| Formula | System | Theory | Remark | r(O-Si) [Å] | Substrate–adsorbate bond distance d(O–Ge) [Å] |
|---|---|---|---|---|---|
| (101) surface of α-cristobalite SiO$_2$ with a single-silanol density of 4.9 nm⁻² | surface O atom (bonded to Si, and to Ge of the adsorbate; 0.1 Å below the adsorbate-free surface's top heavy atom) beside the adsorbed product of the step Ge-O-H* + Hf(NMe2)4 → Ge-O-Hf(NMe2)3* + HNMe2 (earlier: GeCl4 binds at O-H and loses Cl as HCl, then H2O replaces the grafted group's Cl with OH, releasing HCl (three times)), surface concentration Γ = 0.61 nm⁻² | r2SCAN+rVV10 | the product may have lower forms | 1.60 | 1.74 |